Computed values

r2SCAN predicts that ZnRbBP2O8 [P-1] has an elastic stiffness constant C45 of -2.0 GPa, an elastic stiffness constant C46 of 3.2 GPa and an elastic stiffness constant C56 of -16.2 GPa. r2SCAN+rVV10 predicts that Sn3MgTe4 [P4/mmm] has an elastic stiffness constant C11 of 85.4 GPa, an elastic stiffness constant C12 of 46.0 GPa, an elastic stiffness constant C13 of 8.3 GPa, an elastic stiffness constant C33 of 130 GPa, an elastic stiffness constant C44 of 17.5 GPa and an elastic stiffness constant C66 of 58.8 GPa. r2SCAN predicts that RuV2Ti [Immm] has an elastic stiffness constant C11 of 393 GPa, an elastic stiffness constant C12 of 143 GPa, an elastic stiffness constant C13 of 105 GPa, an elastic stiffness constant C22 of 355 GPa, an elastic stiffness constant C23 of 155 GPa and an elastic stiffness constant C33 of 341 GPa. r2SCAN gives PtPd3Ca2Si4 [P-4m2] an elastic stiffness constant C11 of 172 GPa, an elastic stiffness constant C12 of 59.4 GPa, an elastic stiffness constant C13 of 108 GPa, an elastic stiffness constant C33 of 170 GPa, an elastic stiffness constant C44 of 48.9 GPa and an elastic stiffness constant C66 of 18.8 GPa. r2SCAN gives Al6PdRhSr2 [R-3m] an elastic stiffness constant C11 of 144 GPa, an elastic stiffness constant C12 of 43.8 GPa, an elastic stiffness constant C13 of 50.9 GPa, an elastic stiffness constant C33 of 128 GPa, an elastic stiffness constant C44 of 50.0 GPa and an elastic stiffness constant C14 of -14.5 GPa. r2SCAN predicts that ZrScLa2P4 [P2/m] has an elastic stiffness constant C44 of 77.7 GPa, an elastic stiffness constant C55 of 77.1 GPa, an elastic stiffness constant C66 of 58.2 GPa, an elastic stiffness constant C15 of -22.3 GPa, an elastic stiffness constant C25 of 22.2 GPa and an elastic stiffness constant C35 of -0.5 GPa. r2SCAN gives In2IrRh [Fm-3m] (remark: elastically unstable) an elastic stiffness constant C11 of 157 GPa, an elastic stiffness constant C12 of 200 GPa and an elastic stiffness constant C44 of 89.6 GPa. r2SCAN predicts that Ta4Ag2O11 [R-3c] has an elastic stiffness constant C11 of 240 GPa, an elastic stiffness constant C12 of 208 GPa, an elastic stiffness constant C13 of 111 GPa, an elastic stiffness constant C33 of 339 GPa, an elastic stiffness constant C44 of 82.2 GPa and an elastic stiffness constant C14 of -7.1 GPa.